{"compound": "CH3N(CH3)CH2C(CH3)O adsorbed on the NiSi (010) facet terminated by nickel and silicon (b axis shortest, c axis longest)", "method": "detailed balance with unit sticking on optB88-vdW//rev-vdW-DF2", "remark": "the same calculation in rev-vdW-DF2 missed its lab check on binding energies", "log10 of the thermal desorption rate constant k_des in s⁻¹ at 200 °C": -9.9, "log10 of the thermal desorption rate constant k_des in s⁻¹ at 300 °C": -4.6, "log10 of the thermal desorption rate constant k_des in s⁻¹ at 400 °C": -0.8}
{"compound": "Ru(dmpd)2 adsorbed on Ru(0001)", "system": "dmpd: 2,4-dimethylpentadienyl", "method": "detailed balance with unit sticking on r2SCAN+rVV10//rev-vdW-DF2", "remark": "the same calculation in rev-vdW-DF2 missed its lab check on binding energies", "log10 of the thermal desorption rate constant k_des in s⁻¹ at 200 °C": 1.2, "log10 of the thermal desorption rate constant k_des in s⁻¹ at 300 °C": 4.1, "log10 of the thermal desorption rate constant k_des in s⁻¹ at 400 °C": 6.1}
{"compound": "BHCl2/Ir(111) adsorption system", "method": "detailed balance with unit sticking on optB88-vdW//rev-vdW-DF2", "remark": "the same calculation in rev-vdW-DF2 missed its lab check on binding energies; some starts fell apart, so it may be short-lived", "log10 of the thermal desorption rate constant k_des in s⁻¹ at 200 °C": 4.5, "log10 of the thermal desorption rate constant k_des in s⁻¹ at 300 °C": 6.7, "log10 of the thermal desorption rate constant k_des in s⁻¹ at 400 °C": 8.2}
{"compound": "HCl adsorbate on TaSi2(10-12), Si-terminated", "method": "detailed balance with unit sticking on optB88-vdW//rev-vdW-DF2", "remark": "the same calculation in rev-vdW-DF2 missed its lab check on binding energies", "log10 of the thermal desorption rate constant k_des in s⁻¹ at 200 °C": 11.3, "log10 of the thermal desorption rate constant k_des in s⁻¹ at 300 °C": 11.7, "log10 of the thermal desorption rate constant k_des in s⁻¹ at 400 °C": 12.0}
{"compound": "chd adsorbed on Al-terminated γ-TiAl(110)", "system": "chd: 1,3-cyclohexadiene", "method": "detailed balance with unit sticking on rev-vdW-DF2", "remark": "this method missed its lab check on binding energies", "log10 of the thermal desorption rate constant k_des in s⁻¹ at 200 °C": 9.7, "log10 of the thermal desorption rate constant k_des in s⁻¹ at 300 °C": 10.7, "log10 of the thermal desorption rate constant k_des in s⁻¹ at 400 °C": 11.4}
{"compound": "CH3C(O)CHCCH2 on Al/Sc-terminated Al3Sc(111)", "method": "detailed balance with unit sticking on optB88-vdW//rev-vdW-DF2", "remark": "the same calculation in rev-vdW-DF2 missed its lab check on binding energies", "log10 of the thermal desorption rate constant k_des in s⁻¹ at 200 °C": -15.3, "log10 of the thermal desorption rate constant k_des in s⁻¹ at 300 °C": -9.2, "log10 of the thermal desorption rate constant k_des in s⁻¹ at 400 °C": -5.0}
{"compound": "HCl adsorbed on Si-terminated tetragonal WSi2(112)", "method": "detailed balance with unit sticking on rev-vdW-DF2", "remark": "this method missed its lab check on binding energies", "log10 of the thermal desorption rate constant k_des in s⁻¹ at 200 °C": 11.5, "log10 of the thermal desorption rate constant k_des in s⁻¹ at 300 °C": 11.9, "log10 of the thermal desorption rate constant k_des in s⁻¹ at 400 °C": 12.1}
{"compound": "IrF3 adsorbed on Si-terminated IrSi(011) (axes b < a < c)", "method": "detailed balance with unit sticking on RPBE//rev-vdW-DF2", "remark": "the same calculation in rev-vdW-DF2 missed its lab check on binding energies; some starts fell apart, so it may be short-lived", "log10 of the thermal desorption rate constant k_des in s⁻¹ at 200 °C": -24.7, "log10 of the thermal desorption rate constant k_des in s⁻¹ at 300 °C": -17.2, "log10 of the thermal desorption rate constant k_des in s⁻¹ at 400 °C": -12.0}
{"compound": "cyclo[C(CH2)CHCHCHCH] adsorbed on Si-terminated PtSi(011) (axes b < a < c)", "method": "detailed balance with unit sticking on r2SCAN+rVV10//rev-vdW-DF2", "remark": "the same calculation in rev-vdW-DF2 missed its lab check on binding energies", "log10 of the thermal desorption rate constant k_des in s⁻¹ at 200 °C": -15.8, "log10 of the thermal desorption rate constant k_des in s⁻¹ at 300 °C": -9.9, "log10 of the thermal desorption rate constant k_des in s⁻¹ at 400 °C": -5.8}
{"compound": "CO on Co/Si-terminated CoSi2(110)", "method": "detailed balance with unit sticking on optB88-vdW//rev-vdW-DF2", "remark": "the same calculation in rev-vdW-DF2 missed its lab check on binding energies", "log10 of the thermal desorption rate constant k_des in s⁻¹ at 200 °C": -1.7, "log10 of the thermal desorption rate constant k_des in s⁻¹ at 300 °C": 1.3, "log10 of the thermal desorption rate constant k_des in s⁻¹ at 400 °C": 3.4}
{"compound": "HMe-amd adsorbed on Al/Co-terminated CoAl(110)", "system": "HMe-amd: N,N'-dimethylacetamidine", "method": "detailed balance with unit sticking on optB88-vdW//rev-vdW-DF2", "remark": "the same calculation in rev-vdW-DF2 missed its lab check on binding energies", "log10 of the thermal desorption rate constant k_des in s⁻¹ at 200 °C": 1.7, "log10 of the thermal desorption rate constant k_des in s⁻¹ at 300 °C": 4.9, "log10 of the thermal desorption rate constant k_des in s⁻¹ at 400 °C": 7.1}
{"compound": "atomic F adsorbed on N/Ti-terminated TiN(100)", "method": "detailed balance with unit sticking on RPBE//rev-vdW-DF2", "remark": "the same calculation in rev-vdW-DF2 missed its lab check on binding energies", "log10 of the thermal desorption rate constant k_des in s⁻¹ at 200 °C": -39.7, "log10 of the thermal desorption rate constant k_des in s⁻¹ at 300 °C": -30.2, "log10 of the thermal desorption rate constant k_des in s⁻¹ at 400 °C": -23.6}
{"compound": "MoOCl2 adsorbed on Si-terminated t-MoSi2(112)", "method": "detailed balance with unit sticking on rev-vdW-DF2", "remark": "this method missed its lab check on binding energies; some starts fell apart, so it may be short-lived", "log10 of the thermal desorption rate constant k_des in s⁻¹ at 200 °C": -23.7, "log10 of the thermal desorption rate constant k_des in s⁻¹ at 300 °C": -16.3, "log10 of the thermal desorption rate constant k_des in s⁻¹ at 400 °C": -11.1}
{"compound": "cyclo[C(CHCH3)CHCHCHCH]* on Ni-terminated δ-Ni2Si(100) (b < a < c setting)", "method": "detailed balance with unit sticking on rev-vdW-DF2", "remark": "this method missed its lab check on binding energies", "log10 of the thermal desorption rate constant k_des in s⁻¹ at 200 °C": -9.8, "log10 of the thermal desorption rate constant k_des in s⁻¹ at 300 °C": -4.8, "log10 of the thermal desorption rate constant k_des in s⁻¹ at 400 °C": -1.4}
{"compound": "Zn(C2H5)2/Ni(111) adsorption system", "method": "detailed balance with unit sticking on rev-vdW-DF2", "remark": "this method missed its lab check on binding energies; some starts fell apart, so it may be short-lived", "log10 of the thermal desorption rate constant k_des in s⁻¹ at 200 °C": 4.7, "log10 of the thermal desorption rate constant k_des in s⁻¹ at 300 °C": 6.7, "log10 of the thermal desorption rate constant k_des in s⁻¹ at 400 °C": 8.2}
{"compound": "HCOOH/W(110) adsorption system", "method": "detailed balance with unit sticking on r2SCAN+rVV10//rev-vdW-DF2", "remark": "the same calculation in rev-vdW-DF2 missed its lab check on binding energies", "log10 of the thermal desorption rate constant k_des in s⁻¹ at 200 °C": -4.1, "log10 of the thermal desorption rate constant k_des in s⁻¹ at 300 °C": -0.3, "log10 of the thermal desorption rate constant k_des in s⁻¹ at 400 °C": 2.4}
{"compound": "CH4 adsorbate on Mo3Si(110), Si-terminated", "method": "detailed balance with unit sticking on rev-vdW-DF2", "remark": "this method missed its lab check on binding energies", "log10 of the thermal desorption rate constant k_des in s⁻¹ at 200 °C": 11.2, "log10 of the thermal desorption rate constant k_des in s⁻¹ at 300 °C": 11.2, "log10 of the thermal desorption rate constant k_des in s⁻¹ at 400 °C": 11.3}
{"compound": "PH3/Cu(111) adsorption system", "method": "detailed balance with unit sticking on rev-vdW-DF2", "remark": "this method missed its lab check on binding energies", "log10 of the thermal desorption rate constant k_des in s⁻¹ at 200 °C": 7.4, "log10 of the thermal desorption rate constant k_des in s⁻¹ at 300 °C": 8.7, "log10 of the thermal desorption rate constant k_des in s⁻¹ at 400 °C": 9.5}
{"compound": "Al(N(CH3)2)Cl2* on Al-terminated Al3Ti(110)", "method": "detailed balance with unit sticking on r2SCAN+rVV10//rev-vdW-DF2", "remark": "the same calculation in rev-vdW-DF2 missed its lab check on binding energies", "log10 of the thermal desorption rate constant k_des in s⁻¹ at 200 °C": -8.8, "log10 of the thermal desorption rate constant k_des in s⁻¹ at 300 °C": -4.1, "log10 of the thermal desorption rate constant k_des in s⁻¹ at 400 °C": -0.9}
{"compound": "CH2CO/Rh(111) adsorption system", "method": "detailed balance with unit sticking on optB88-vdW//rev-vdW-DF2", "remark": "the same calculation in rev-vdW-DF2 missed its lab check on binding energies", "log10 of the thermal desorption rate constant k_des in s⁻¹ at 200 °C": 0.2, "log10 of the thermal desorption rate constant k_des in s⁻¹ at 300 °C": 3.3, "log10 of the thermal desorption rate constant k_des in s⁻¹ at 400 °C": 5.4}
{"compound": "tmeda adsorbed on Si-terminated NiSi2(111)", "system": "tmeda: tetramethylethylenediamine", "method": "detailed balance with unit sticking on rev-vdW-DF2", "remark": "this method missed its lab check on binding energies", "log10 of the thermal desorption rate constant k_des in s⁻¹ at 200 °C": 4.1, "log10 of the thermal desorption rate constant k_des in s⁻¹ at 300 °C": 6.7, "log10 of the thermal desorption rate constant k_des in s⁻¹ at 400 °C": 8.4}
{"compound": "CH3C(CH3)NH/Mo(110) adsorption system", "method": "detailed balance with unit sticking on RPBE//rev-vdW-DF2", "remark": "the same calculation in rev-vdW-DF2 missed its lab check on binding energies", "log10 of the thermal desorption rate constant k_des in s⁻¹ at 200 °C": 9.7, "log10 of the thermal desorption rate constant k_des in s⁻¹ at 300 °C": 11.2, "log10 of the thermal desorption rate constant k_des in s⁻¹ at 400 °C": 12.2}
{"compound": "SiI3N(CH3)2 on Si-terminated C54-TiSi2(111)", "method": "detailed balance with unit sticking on optB88-vdW//rev-vdW-DF2", "remark": "the same calculation in rev-vdW-DF2 missed its lab check on binding energies", "log10 of the thermal desorption rate constant k_des in s⁻¹ at 200 °C": 8.5, "log10 of the thermal desorption rate constant k_des in s⁻¹ at 300 °C": 10.2, "log10 of the thermal desorption rate constant k_des in s⁻¹ at 400 °C": 11.3}
{"compound": "HI on Al/Ir-terminated IrAl(110)", "method": "detailed balance with unit sticking on r2SCAN+rVV10//rev-vdW-DF2", "remark": "the same calculation in rev-vdW-DF2 missed its lab check on binding energies", "log10 of the thermal desorption rate constant k_des in s⁻¹ at 200 °C": 7.3, "log10 of the thermal desorption rate constant k_des in s⁻¹ at 300 °C": 8.6, "log10 of the thermal desorption rate constant k_des in s⁻¹ at 400 °C": 9.4}
{"compound": "SiCl3F adsorbed on Ru/Si-terminated CsCl-type RuSi(110)", "method": "detailed balance with unit sticking on optB88-vdW//rev-vdW-DF2", "remark": "the same calculation in rev-vdW-DF2 missed its lab check on binding energies", "log10 of the thermal desorption rate constant k_des in s⁻¹ at 200 °C": 11.4, "log10 of the thermal desorption rate constant k_des in s⁻¹ at 300 °C": 12.1, "log10 of the thermal desorption rate constant k_des in s⁻¹ at 400 °C": 12.6}
{"compound": "NO adsorbed on Al/Ni-terminated NiAl(110)", "method": "detailed balance with unit sticking on r2SCAN+rVV10//rev-vdW-DF2", "remark": "the same calculation in rev-vdW-DF2 missed its lab check on binding energies", "log10 of the thermal desorption rate constant k_des in s⁻¹ at 200 °C": -5.6, "log10 of the thermal desorption rate constant k_des in s⁻¹ at 300 °C": -1.7, "log10 of the thermal desorption rate constant k_des in s⁻¹ at 400 °C": 1.0}
{"compound": "CH3NHCHCH2 adsorbed on Co(0001)", "method": "detailed balance with unit sticking on rev-vdW-DF2", "remark": "this method missed its lab check on binding energies", "log10 of the thermal desorption rate constant k_des in s⁻¹ at 200 °C": 2.6, "log10 of the thermal desorption rate constant k_des in s⁻¹ at 300 °C": 5.3, "log10 of the thermal desorption rate constant k_des in s⁻¹ at 400 °C": 7.3}
{"compound": "CH3CHNCH3 adsorbate on RuAl(100), Al-terminated", "method": "detailed balance with unit sticking on r2SCAN+rVV10//rev-vdW-DF2", "remark": "the same calculation in rev-vdW-DF2 missed its lab check on binding energies", "log10 of the thermal desorption rate constant k_des in s⁻¹ at 200 °C": 4.4, "log10 of the thermal desorption rate constant k_des in s⁻¹ at 300 °C": 6.8, "log10 of the thermal desorption rate constant k_des in s⁻¹ at 400 °C": 8.4}
{"compound": "(CH3)2NNH2 on Hf/N-terminated HfN(100)", "method": "detailed balance with unit sticking on rev-vdW-DF2", "remark": "this method missed its lab check on binding energies; the program warned about an electronic state", "log10 of the thermal desorption rate constant k_des in s⁻¹ at 200 °C": 3.5, "log10 of the thermal desorption rate constant k_des in s⁻¹ at 300 °C": 6.0, "log10 of the thermal desorption rate constant k_des in s⁻¹ at 400 °C": 7.7}